First-principles data

MoCr2Pb6 [C222] by DFT-PBE (remark: not the ground state; doubtful) -> density of states within about 0.2 eV of the Fermi energy 0.635 states/eV per atom, spin polarisation in the vicinity of the Fermi level 18.74 %, largest single-site spin moment (m_max) 3.913 μ_B
Ta2SiGe [Pmmm], at 6 GPa by rSCAN -> density of states within about 0.2 eV of the Fermi energy 0.396 states/eV per atom, average Fermi velocity 8.341 10⁵ m/s